| formula | symmetry | case | theory | remark | substitution energy E_sub [eV] |
|---|---|---|---|---|---|
| Ga2AlAsSb2 | P3m1 | Sn substituting for Al, 1 in 4 | PET-OMAD-S (machine-learned potential) | - | 0.55 |
| hexagonal silver oxide | P-3m1 | cadmium-for-silver substitution (Cd_Ag), site fraction 1/18 | r²SCAN | - | -1.58 |
| MoSiC2 | P3m1 | P substituting for C (site 4 of 6), 1 in 24 | r²SCAN | doubtful: it includes the strain energy of another functional's geometry | -0.88 |
| NaAgSc2Te2Se2 | P4/mmm | nickel-for-silver substitution (Ni_Ag), site fraction 1/4 | r²SCAN | doubtful: it includes the strain energy of another functional's geometry | -0.08 |
| Ca2InN | P2_1/m | sulfur-for-nitrogen substitution (S_N), site fraction 1/8 | LDA | doubtful: it includes the strain energy of another functional's geometry | -1.82 |
| calcium orthogermanate (Ca2GeO4) | P2_1/c | nitrogen-for-oxygen substitution (N_O) (site 2 of 4), site fraction 1/16 | PBEsol | - | 5.31 |
| chalcopyrite copper aluminum diselenide | I-42d | chlorine-for-selenium substitution (Cl_Se), site fraction 1/16 | r²SCAN | - | 1.71 |
| In2B2AsP3 | Pm | Zn substituting for In (next to 1 As and 3 P), 1 in 8 | r²SCAN | doubtful: it includes the strain energy of another functional's geometry | -0.67 |
| rutile vanadium dioxide | - | aluminum-for-vanadium substitution (Al_V), site fraction 1/8 | PBEsol | - | -1.00 |
| tantalum carbide (TaC) | P6_3mc | gallium-for-tantalum substitution (Ga_Ta) (site 2 of 2), site fraction 1/16 | LAK | doubtful: it includes the strain energy of another functional's geometry | 2.00 |
| GaAl2As3 | P3m1 | silicon-for-gallium substitution (Si_Ga) (site 2 of 2), site fraction 1/8 | PET-OMat-S (machine-learned potential) | - | 1.01 |
| GeSi15 | Amm2 | phosphorus-for-silicon substitution (P_Si) (site 4 of 8), site fraction 1/30 | PBEsol | doubtful | 0.10 |
| aluminum (Al) | - | substitutional tin dopant (Sn_Al), site fraction 1/27 | AM05 | doubtful | 0.86 |
| HfO2 | Pca21 | P substituting for O (3-fold site), 1 in 16 | optB88-vdW | doubtful: it includes the strain energy of another functional's geometry | 8.45 |
| HfZrSi2O8 | I-4 | Ga substituting for Si (site 1 of 2), 1 in 4 | MACE-MPA-0 (machine-learned potential) | - | 4.30 |
| silicon-II | - | substitutional antimony dopant (Sb_Si), site fraction 1/48 | r²SCAN | - | 0.72 |